Relaxed structures from a DFT study of an As vacancy near the interface of Al2O3 on In0.5Ga0.5As(110)

They can include metastable forms and reference structures, such as a clean host or a free molecule. Learned potentials proposed many of the starting structures, and made any amorphous part.

A periodic cell (Al60As53Ga30H4In24O90, charge -2, net moment 1 μB), relaxed in HSE06:
261
Lattice="11.849 0 0 0 12.4576 0 0.4713 -0.3127 30.4117" pbc="T T T"
As 1.645 4.134 0.162
As 1.645 8.239 0.201
As 7.38 8.27 0.196
As 1.641 12.432 0.317
As 7.83 4.158 0.445
Ga 3.106 6.19 0.503
Ga 9.086 1.924 0.674
Ga 8.919 6.467 0.686
Ga 8.964 10.039 0.737
As 7.761 12.29 0.838
Ga 2.763 2.096 0.864
Ga 2.755 10.3 0.859
H 8.578 12.301 2.117
In 0.238 4.129 2.391
In 6.123 4.166 2.52
In 0.299 8.22 2.463
In 6.083 8.204 2.499
In 0.182 12.35 2.516
As 10.508 2.027 2.643
As 4.478 2.107 2.586
As 4.444 6.166 2.595
As 10.46 6.202 2.573
As 4.427 10.251 2.645
As 10.465 10.233 2.652
In 5.864 12.391 2.742
As 1.695 4.1 4.601
As 7.677 4.088 4.62
As 1.739 8.214 4.649
As 7.635 8.214 4.623
As 1.73 12.378 4.639
Ga 3.076 2.035 4.667
Ga 9.018 1.994 4.676
Ga 3.126 6.141 4.69
Ga 9.058 6.162 4.667
Ga 9.004 10.291 4.682
As 7.615 12.374 4.703
Ga 3.089 10.295 4.752
As 4.474 1.975 6.674
As 10.37 1.98 6.741
In 6.062 4.051 6.713
As 4.458 6.125 6.75
As 10.409 6.127 6.743
In 6.031 8.221 6.732
In 11.943 8.243 6.708
In 0.117 12.37 6.726
In 0.166 4.026 6.756
As 4.46 10.317 6.792
As 10.326 10.32 6.755
In 6.105 -0.071 6.872
As 1.698 -0.09 8.809
Ga 8.94 1.909 8.807
As 1.798 3.934 8.829
As 7.66 4.051 8.778
Ga 3.037 6.089 8.803
Ga 8.989 6.144 8.805
As 1.692 8.197 8.777
As 7.632 8.245 8.804
Ga 8.881 10.423 8.813
Ga 3.344 1.855 8.905
Ga 3.049 10.291 8.875
As 7.428 -0.019 9.105
In 5.95 3.814 10.785
As 4.482 6.07 10.799
In 11.897 8.219 10.828
In 5.959 8.299 10.844
As 10.288 10.307 10.844
In 11.945 -0.103 10.904
As 10.319 1.965 10.894
In 11.996 3.981 10.89
As 10.371 6.081 10.873
As 4.495 10.542 10.863
In 5.066 0.888 11.072
As 7.266 0.023 12.826
Ga 3.065 6.042 12.813
As 1.716 8.151 12.846
Ga 8.717 10.416 12.778
Ga 8.86 1.918 12.939
As 1.861 3.873 12.897
As 7.504 4.021 12.947
Ga 8.887 6.083 12.88
As 7.543 8.194 12.933
Ga 3.101 10.24 12.883
Ga 3.312 1.712 13.016
As 1.672 12.257 13.014
In 11.766 8.212 14.744
As 10.131 10.239 14.785
As 10.422 1.969 14.903
In 12.059 3.988 14.934
As 10.353 6.024 14.889
In 11.782 12.233 14.931
As 4.307 6.098 14.955
In 5.956 8.144 15.037
As 4.482 10.29 15.012
In 5.911 4.012 15.056
In 6.238 -0.072 15.287
As 4.428 1.898 15.268
Ga 2.503 6.347 16.64
Ga 2.753 9.948 16.723
As 7.838 3.86 16.917
Ga 8.935 10.247 16.924
Ga 8.988 6.024 16.951
As 1.036 8.23 17.03
As 1.627 12.217 16.983
Ga 9.442 1.845 17.147
Ga 2.792 1.945 17.059
As 7.563 8.055 17.17
As 1.417 4.145 17.301
As 7.817 -0.038 17.433
O 3.505 6.654 18.245
H 3.463 9.451 18.204
H 7.132 3.914 18.257
O 10.365 9.966 18.293
O 10.657 2.731 18.415
O 9.93 5.513 18.813
O 3.4 1.452 18.949
Al 11.225 4.328 18.957
O 10.46 0.411 19.126
O 4.973 4.11 19.115
Al 11.043 11.312 19.199
Al 2.114 0.136 19.317
Al 3.859 8.008 19.343
Al 3.801 5.368 19.378
Al 7.074 8.472 19.616
O 5.27 9.097 19.589
Al 9.769 9.116 19.743
O 8.085 9.895 19.694
O 0.828 11.169 19.8
Al 11.138 1.785 19.935
O 8.798 7.677 19.872
Al 4.019 2.738 19.982
O 6.311 11.61 20.092
O 2.806 4.142 20.223
Al 9.015 6.039 20.23
O 3.266 11.273 20.229
O 1.1 1.371 20.266
O 2.319 8.387 20.326
O 5.943 2.353 20.432
Al 6.236 4.074 20.359
O 4.567 6.637 20.381
Al 4.925 10.635 20.386
O 7.357 5.419 20.512
O 0.769 5.77 20.471
Al 1.954 10.108 20.552
O 10.946 3.61 20.669
O 11.308 8.546 20.706
Al 6.344 0.725 20.762
O 10.098 10.729 20.781
Al 8.145 11.237 20.752
Al 0.844 7.437 20.916
O 8.069 0.567 21.127
O 6.749 7.982 21.403
Al 1.689 4.665 21.482
Al 5.903 6.4 21.538
O 10.691 1.244 21.712
O 3.553 2.186 21.672
Al 1.859 1.825 21.776
O 9.864 5.95 21.849
O 5.413 4.588 21.86
Al 11.224 9.965 21.976
O 5.264 0.451 22.08
Al 9.038 1.45 22.24
Al 10.272 4.223 22.199
O 1.238 9.976 22.168
O 5.02 10.222 22.15
O 7.787 10.526 22.398
O 1.149 3.241 22.502
O 8.787 3.185 22.605
Al 6.503 9.279 22.556
O 2.638 5.468 22.735
O 0.607 7.139 22.744
O 1.439 0.542 22.957
Al 4.836 2.013 22.974
Al 10.664 7.184 22.98
Al 11.494 0.453 23.059
O 5.181 6.656 23.124
O 10.453 8.912 23.199
Al 4.339 5.077 23.313
O 11.079 11.27 23.297
Al 4.795 11.654 23.26
O 8.972 0.476 23.719
O 11.162 4.411 23.705
Al 1.993 9.699 23.732
O 6.486 2.024 23.868
Al 1.989 6.661 23.918
O 2.92 8.223 23.86
Al 7.991 11.423 23.942
O 4.314 3.461 24.027
Al 7.646 3.352 24.097
O 3.219 10.954 24.14
O 4.119 0.783 24.154
O 6.182 8.753 24.189
O 6.298 11.75 24.204
Al 0.498 3.026 24.284
O 11.216 1.587 24.374
Al 4.559 7.682 24.399
Al 2.377 0.591 24.479
O 10.154 6.731 24.605
Al 10.749 10.073 24.598
O 6.96 4.791 24.651
O 2.095 2.271 24.94
O 3.642 6.06 24.906
O 0.727 9.726 24.924
O 8.897 10.325 24.957
Al 6.073 0.757 25.243
Al 9.543 1.323 25.227
Al 11.269 5.365 25.245
O 8.858 2.961 25.345
O 0.94 6.425 25.395
Al 3.724 2.822 25.553
O 12.128 3.872 25.843
Al 6.585 8.527 25.906
O 2.078 -0.155 26.043
O 7.758 0.536 25.959
Al 3.337 11.065 25.984
O 7.56 7.033 26.072
Al 9.31 7.053 26.141
O 4.854 8.197 26.122
O 5.049 1.836 26.318
Al 6.882 5.335 26.286
O 4.947 11.458 26.308
O 10.799 10.339 26.372
Al 3.813 5.642 26.634
O 3.023 4.016 26.721
O 10.235 5.672 26.745
O 2.546 9.741 26.83
Al 0.678 9.973 26.775
Al 9.015 10.125 26.78
O 10.121 1.457 26.874
O 7.171 9.84 26.919
O 5.403 5.466 27.069
Al 1.212 6.845 27.141
Al 9.017 3.077 27.153
Al 1.352 3.695 27.244
O 9.482 8.393 27.266
O 2.93 6.993 27.424
O 7.761 4.33 27.478
Al 3.769 8.595 27.51
O 12.177 8.302 27.578
Al 7.951 0.373 27.72
Al 5.785 10.752 27.681
Al 1.786 0.348 27.832
O 0.971 2.004 27.813
O 0.775 5.296 27.939
O 0.524 11.484 27.951
O 9.103 11.499 27.963
Al 4.993 1.235 28.063
O 3.426 0.583 28.235
Al 11.114 1.884 28.246
O 6.313 -0.099 28.276
O 8.081 2.016 28.273
O 10.435 3.536 28.305
Al 10.889 5.237 28.339
O 4.782 9.591 28.476
Al 10.688 8.274 28.613
Al 10.749 11.504 28.783
Al 6.99 3.342 28.857
O 5.468 2.597 28.991
O 10.538 6.629 29.333
O 10.724 0.727 29.489
O 10.598 9.834 29.472
H 4.64 5.88 29.751

A periodic cell (Al60As53Ga30H4In24O90, charge -3), relaxed in HSE06:
261
Lattice="11.849 0 0 0 12.4576 0 0.4713 -0.3127 30.4117" pbc="T T T"
As 1.622 4.125 0.153
As 1.621 8.238 0.198
As 7.372 8.266 0.182
As 1.622 12.43 0.308
As 7.821 4.16 0.451
Ga 3.082 6.185 0.495
Ga 9.074 1.926 0.682
Ga 8.91 6.467 0.69
Ga 8.953 10.036 0.732
As 7.749 12.289 0.829
Ga 2.748 2.091 0.857
Ga 2.736 10.297 0.857
H 8.561 12.298 2.111
In 0.223 4.124 2.393
In 6.103 4.161 2.527
In 0.281 8.216 2.47
In 6.058 8.195 2.483
In 0.162 12.344 2.513
As 10.49 2.024 2.648
As 4.46 2.1 2.572
As 4.419 6.157 2.583
As 10.442 6.196 2.576
As 4.408 10.247 2.636
As 10.442 10.227 2.65
In 5.848 12.386 2.741
As 1.678 4.091 4.598
As 7.641 4.079 4.635
As 1.73 8.207 4.646
As 7.595 8.197 4.611
As 1.71 12.37 4.629
Ga 3.066 2.027 4.667
Ga 8.987 1.99 4.681
Ga 3.111 6.129 4.692
Ga 9.029 6.153 4.673
Ga 8.963 10.269 4.676
As 7.588 12.365 4.705
Ga 3.075 10.29 4.756
As 4.425 1.956 6.689
As 10.346 1.974 6.731
As 10.392 6.13 6.734
In 6.008 8.21 6.745
In 11.941 8.233 6.713
As 10.285 10.28 6.736
In 11.896 12.333 6.687
In 0.138 4.025 6.756
In 6.033 4.028 6.758
As 4.436 6.11 6.754
As 4.438 10.306 6.796
In 6.08 12.381 6.891
Ga 8.916 1.912 8.806
As 1.761 3.908 8.821
As 7.663 4.073 8.796
Ga 3.03 6.053 8.828
Ga 8.976 6.154 8.801
As 1.686 8.167 8.784
As 7.605 8.245 8.815
Ga 8.851 10.426 8.809
As 1.596 12.287 8.758
Ga 3.205 1.751 8.889
Ga 3.037 10.27 8.904
As 7.413 -0.021 9.116
As 4.51 6.038 10.801
In 11.883 8.224 10.831
In 5.897 8.318 10.847
As 10.256 10.298 10.849
As 4.523 10.615 10.848
In 11.908 -0.113 10.896
As 10.296 1.965 10.897
In 6.012 3.767 10.85
In 11.966 3.983 10.887
As 10.355 6.091 10.878
In 4.864 1.198 10.962
As 7.232 0.027 12.783
Ga 3.066 6.049 12.792
As 1.723 8.163 12.837
Ga 3.117 10.255 12.846
Ga 8.69 10.445 12.796
As 1.827 3.898 12.903
Ga 8.897 6.116 12.907
As 7.527 8.208 12.922
Ga 3.232 1.723 13.014
Ga 8.836 1.91 12.95
As 7.552 4.064 12.993
As 1.64 12.242 13.011
In 11.794 8.229 14.751
As 10.127 10.227 14.79
As 10.425 1.971 14.903
In 12.044 4.003 14.941
As 4.297 6.101 14.95
As 10.37 6.054 14.909
In 11.766 12.226 14.931
In 5.897 4.012 15.045
In 5.948 8.149 15.025
As 4.48 10.301 15.005
As 4.419 1.889 15.245
In 6.261 -0.069 15.254
Ga 2.505 6.353 16.639
Ga 2.764 9.951 16.721
As 7.827 3.866 16.928
Ga 8.985 6.032 16.943
Ga 8.934 10.25 16.923
Ga 2.798 1.943 17.047
As 1.048 8.24 17.046
As 1.621 12.216 16.99
Ga 9.426 1.855 17.126
As 7.555 8.056 17.173
As 1.42 4.147 17.308
As 7.815 -0.032 17.434
O 3.515 6.656 18.245
H 3.478 9.447 18.215
H 7.189 3.906 18.308
O 10.375 9.964 18.296
O 10.649 2.717 18.415
O 9.935 5.506 18.818
Al 11.221 4.313 18.936
O 3.413 1.451 18.953
O 4.978 4.112 19.113
O 10.461 0.401 19.153
Al 11.061 11.309 19.19
Al 2.127 0.14 19.314
Al 3.872 8.012 19.337
Al 3.805 5.369 19.376
Al 7.086 8.469 19.614
O 5.284 9.097 19.598
Al 9.781 9.117 19.745
O 8.095 9.893 19.697
O 0.839 11.167 19.809
Al 11.146 1.782 19.934
O 8.814 7.678 19.883
Al 4.029 2.738 19.981
O 6.323 11.609 20.096
O 2.819 4.141 20.23
Al 9.027 6.039 20.232
O 3.28 11.277 20.235
O 1.109 1.371 20.268
Al 6.248 4.078 20.348
O 2.338 8.39 20.336
O 5.954 2.357 20.435
O 4.576 6.636 20.381
Al 4.938 10.635 20.386
O 7.366 5.425 20.521
O 0.793 5.78 20.489
Al 1.971 10.11 20.553
O 10.963 3.609 20.664
O 11.323 8.546 20.713
Al 8.163 11.24 20.747
Al 6.358 0.728 20.755
O 10.108 10.724 20.785
Al 0.865 7.445 20.923
O 8.081 0.569 21.13
O 6.761 7.981 21.406
Al 1.704 4.666 21.486
Al 5.915 6.4 21.535
O 10.706 1.252 21.72
O 3.564 2.185 21.675
Al 1.871 1.825 21.775
O 5.423 4.586 21.859
O 9.88 5.949 21.853
Al 11.238 9.966 21.973
O 5.283 0.455 22.08
Al 9.051 1.452 22.24
Al 10.292 4.222 22.195
O 1.253 9.977 22.17
O 5.033 10.224 22.154
O 7.799 10.528 22.396
O 1.162 3.24 22.506
O 8.803 3.187 22.606
Al 6.516 9.281 22.554
O 2.651 5.465 22.745
O 0.624 7.149 22.755
O 1.453 0.543 22.959
Al 4.851 2.016 22.971
Al 10.68 7.187 22.978
Al 11.508 0.454 23.061
O 5.195 6.654 23.125
O 10.465 8.914 23.2
Al 4.353 5.075 23.31
O 11.092 11.272 23.297
Al 4.81 11.658 23.258
O 8.985 0.478 23.72
O 11.176 4.408 23.708
Al 2.008 9.7 23.732
O 6.502 2.028 23.868
Al 2.004 6.663 23.923
O 2.937 8.225 23.864
Al 8.004 11.425 23.937
O 4.329 3.462 24.029
Al 7.663 3.355 24.095
O 3.232 10.958 24.141
O 4.135 0.785 24.153
O 6.196 8.754 24.188
O 6.312 11.753 24.204
Al 0.513 3.025 24.286
O 11.232 1.586 24.38
Al 4.574 7.68 24.399
Al 2.392 0.589 24.48
O 6.976 4.793 24.65
O 10.171 6.732 24.605
Al 10.761 10.074 24.594
O 2.11 2.27 24.941
O 3.657 6.062 24.909
O 0.741 9.728 24.923
O 8.907 10.326 24.955
Al 6.088 0.762 25.24
Al 9.556 1.324 25.228
Al 11.285 5.364 25.246
O 8.872 2.963 25.345
O 0.955 6.425 25.399
Al 3.736 2.822 25.553
O 12.145 3.872 25.846
Al 6.6 8.528 25.904
O 2.092 -0.154 26.046
O 7.771 0.54 25.959
Al 3.349 11.066 25.985
O 7.574 7.034 26.07
Al 9.326 7.053 26.139
O 4.869 8.196 26.123
O 5.062 1.836 26.316
Al 6.897 5.336 26.285
O 4.96 11.456 26.307
O 10.811 10.338 26.367
Al 3.826 5.641 26.636
O 3.036 4.015 26.724
O 10.246 5.669 26.744
O 2.559 9.739 26.829
Al 0.689 9.973 26.773
Al 9.028 10.125 26.777
O 10.132 1.458 26.876
O 7.185 9.84 26.918
O 5.418 5.465 27.067
Al 1.225 6.847 27.144
Al 9.03 3.078 27.153
Al 1.365 3.694 27.254
O 9.495 8.393 27.262
O 2.944 6.993 27.425
O 7.775 4.332 27.477
Al 3.783 8.595 27.51
O 12.188 8.303 27.574
Al 7.966 0.375 27.72
Al 5.799 10.752 27.681
Al 1.798 0.342 27.844
O 0.981 1.998 27.812
O 0.786 5.299 27.94
O 0.533 11.477 27.946
O 9.116 11.499 27.957
Al 5.006 1.235 28.062
O 3.441 0.58 28.233
Al 11.125 1.882 28.25
O 6.327 -0.098 28.273
O 8.091 2.019 28.272
O 10.448 3.536 28.305
Al 10.899 5.238 28.341
O 4.797 9.591 28.473
Al 10.699 8.274 28.613
Al 10.759 11.502 28.785
Al 7.001 3.345 28.858
O 5.478 2.602 28.981
O 10.544 6.63 29.328
O 10.733 0.722 29.486
O 10.603 9.833 29.468
H 4.607 5.878 29.733

A periodic cell (Al60As53Ga30H4In24O90, charge +1), relaxed in HSE06:
261
Lattice="11.849 0 0 0 12.4576 0 0.4713 -0.3127 30.4117" pbc="T T T"
As 1.653 4.134 0.147
As 1.638 8.219 0.2
As 7.363 8.269 0.185
As 1.635 12.418 0.318
As 7.828 4.15 0.433
Ga 3.11 6.185 0.492
Ga 9.085 1.917 0.634
Ga 8.909 6.468 0.657
Ga 8.952 10.035 0.721
Ga 2.758 2.088 0.836
Ga 2.742 10.285 0.838
As 7.765 12.285 0.836
H 8.589 12.301 2.111
In 0.227 4.122 2.348
In 0.29 8.207 2.443
In 6.135 4.159 2.494
In 6.078 8.199 2.472
In 0.171 12.342 2.491
As 10.503 2.02 2.625
As 4.485 2.101 2.574
As 4.457 6.154 2.588
As 10.453 6.193 2.558
As 4.424 10.239 2.629
As 10.464 10.224 2.644
In 5.859 12.377 2.692
Ga 3.064 2.026 4.606
Ga 9.02 1.989 4.639
As 1.702 4.097 4.568
As 7.682 4.079 4.616
Ga 9.055 6.162 4.63
As 1.741 8.193 4.634
As 7.645 8.213 4.595
As 1.734 12.366 4.622
Ga 3.138 6.134 4.657
Ga 3.082 10.275 4.707
Ga 9.012 10.284 4.656
As 7.617 12.372 4.668
As 4.512 1.989 6.636
In 0.104 4.067 6.641
As 10.388 1.972 6.715
In 6.107 4.09 6.716
As 4.475 6.122 6.73
As 10.366 6.138 6.741
In 0.128 8.207 6.694
In 6.072 8.198 6.695
As 4.477 10.279 6.748
As 10.36 10.285 6.739
In 0.115 12.35 6.675
In 6.087 12.336 6.787
Ga 2.829 1.987 8.364
Ga 9.005 1.968 8.775
As 1.677 4.076 8.792
Ga 3.127 6.125 8.796
Ga 8.987 6.095 8.828
As 1.742 8.205 8.774
As 7.646 8.194 8.794
Ga 3.144 10.27 8.831
Ga 8.985 10.296 8.811
As 1.709 12.333 8.807
As 7.607 -0.071 8.9
As 7.612 4.005 8.851
As 4.541 5.911 10.805
In 11.977 8.192 10.835
As 10.373 10.278 10.848
In 11.944 -0.068 10.894
In 5.909 0.392 10.913
As 10.301 1.948 10.923
In 5.902 3.504 10.86
In 11.929 3.97 10.897
As 10.386 6.095 10.883
In 6.021 8.164 10.853
As 4.568 10.44 10.851
Ga 3.178 6.098 12.838
Ga 8.86 10.306 12.816
As 1.768 4.028 12.932
As 7.523 3.968 12.943
Ga 8.912 6.038 12.892
As 1.794 8.178 12.851
As 7.591 8.152 12.944
Ga 3.224 10.241 12.919
As 1.764 12.278 12.947
As 7.491 -0.073 12.997
Ga 8.945 1.933 13.053
Ga 2.869 1.925 13.471
In 11.838 8.163 14.758
As 10.254 10.218 14.807
As 10.337 6.034 14.923
As 10.478 1.944 15.017
As 4.383 6.091 14.976
As 4.524 10.253 15.042
In 11.873 12.241 14.952
In 6.037 4.047 15.117
In 12.015 4.027 15.053
In 6.035 8.125 15.07
In 6.229 -0.133 15.345
As 4.503 1.937 15.284
Ga 2.57 6.34 16.653
Ga 2.778 9.94 16.757
Ga 8.963 10.232 16.92
As 7.923 3.791 16.981
Ga 9.009 5.991 17.031
As 1.079 8.204 17.04
As 1.699 12.226 16.97
Ga 2.805 1.976 17.097
As 7.603 8.049 17.189
As 1.478 4.17 17.323
As 7.831 -0.073 17.436
Ga 9.62 1.721 17.356
H 7.101 3.924 18.245
H 3.494 9.502 18.202
O 3.549 6.665 18.255
O 10.365 10.01 18.292
O 10.785 2.844 18.482
O 3.4 1.479 18.94
O 9.956 5.558 18.855
O 10.504 0.51 19.001
O 4.977 4.12 19.129
Al 11.321 4.458 19.122
Al 11.008 11.366 19.214
Al 2.113 0.148 19.336
Al 3.818 5.38 19.404
Al 3.858 8.005 19.381
Al 7.063 8.493 19.641
O 5.257 9.108 19.586
Al 9.758 9.144 19.737
O 8.076 9.919 19.692
O 0.809 11.209 19.771
O 8.782 7.703 19.873
Al 11.172 1.849 19.975
Al 4.016 2.756 20.004
O 6.288 11.626 20.091
O 2.789 4.167 20.223
O 3.239 11.275 20.213
O 1.111 1.39 20.282
Al 8.993 6.069 20.257
O 2.277 8.383 20.293
O 5.93 2.359 20.439
Al 6.233 4.079 20.389
O 0.684 5.724 20.398
O 4.55 6.653 20.416
Al 4.904 10.647 20.391
O 7.344 5.434 20.517
Al 1.913 10.113 20.535
O 11.293 8.579 20.673
Al 6.318 0.734 20.789
O 10.936 3.63 20.755
O 10.093 10.786 20.764
Al 8.101 11.246 20.772
Al 0.791 7.423 20.876
O 8.052 0.579 21.116
O 6.735 7.996 21.411
Al 1.659 4.665 21.488
Al 5.895 6.41 21.564
O 10.67 1.215 21.682
O 3.543 2.202 21.679
Al 1.857 1.834 21.808
O 5.399 4.598 21.871
O 9.827 5.969 21.871
Al 11.203 9.986 21.976
O 5.222 0.449 22.083
O 4.995 10.222 22.143
Al 9.02 1.452 22.243
O 1.215 9.991 22.154
Al 10.21 4.242 22.252
O 7.767 10.535 22.406
O 1.139 3.251 22.518
O 8.75 3.18 22.62
Al 6.48 9.291 22.572
O 2.618 5.489 22.71
O 0.574 7.109 22.694
O 1.42 0.547 22.967
Al 4.814 2.012 23
Al 10.638 7.192 22.998
Al 11.473 0.459 23.06
O 5.166 6.662 23.141
O 10.44 8.92 23.184
Al 4.317 5.085 23.324
O 11.056 11.278 23.298
Al 4.761 11.648 23.262
O 8.951 0.477 23.718
O 11.137 4.428 23.725
Al 1.968 9.709 23.726
O 2.887 8.227 23.843
O 6.449 2.007 23.884
Al 1.963 6.667 23.909
O 4.283 3.467 24.033
Al 7.962 11.433 23.964
Al 7.598 3.337 24.119
O 3.205 10.947 24.143
O 4.092 0.782 24.169
O 6.151 8.763 24.195
O 6.262 11.735 24.199
Al 0.471 3.039 24.298
O 11.184 1.605 24.36
Al 4.526 7.695 24.4
Al 2.349 0.609 24.493
O 10.132 6.751 24.62
Al 10.724 10.079 24.601
O 6.923 4.787 24.658
O 3.605 6.068 24.901
O 0.701 9.731 24.919
O 2.067 2.285 24.955
O 8.875 10.32 24.959
Al 9.515 1.325 25.228
Al 6.008 0.717 25.274
Al 11.242 5.379 25.261
O 8.822 2.957 25.355
O 0.912 6.439 25.386
Al 3.701 2.838 25.568
O 12.096 3.882 25.856
Al 6.556 8.532 25.91
O 2.06 -0.15 26.047
O 7.722 0.51 25.956
Al 3.323 11.073 25.981
O 7.53 7.039 26.077
O 4.821 8.211 26.122
Al 9.278 7.065 26.15
O 5.014 1.845 26.339
Al 6.851 5.342 26.29
O 4.929 11.507 26.312
O 10.777 10.349 26.378
Al 3.786 5.656 26.633
O 2.998 4.031 26.73
O 10.204 5.685 26.755
O 2.523 9.755 26.828
Al 0.657 9.984 26.772
Al 8.988 10.132 26.783
O 10.094 1.452 26.875
O 7.141 9.85 26.921
O 5.373 5.478 27.075
Al 1.187 6.855 27.135
Al 8.984 3.083 27.157
Al 1.329 3.707 27.246
O 9.454 8.402 27.279
O 2.903 7.005 27.428
O 7.727 4.333 27.486
Al 3.741 8.606 27.508
O 12.157 8.312 27.584
Al 7.922 0.372 27.718
Al 5.76 10.766 27.686
Al 1.762 0.362 27.817
O 0.948 2.015 27.818
O 0.751 5.307 27.944
O 0.502 11.501 27.957
O 9.077 11.501 27.974
Al 4.961 1.24 28.08
Al 11.089 1.892 28.237
O 6.287 -0.092 28.293
O 3.39 0.594 28.268
O 8.049 2.016 28.273
O 10.405 3.541 28.311
Al 10.865 5.241 28.338
O 4.745 9.612 28.476
Al 10.669 8.281 28.611
Al 10.724 11.511 28.774
Al 6.955 3.34 28.853
O 5.436 2.593 29.028
O 10.515 6.632 29.345
O 10.698 0.742 29.496
O 10.583 9.84 29.482
H 4.665 5.88 29.765
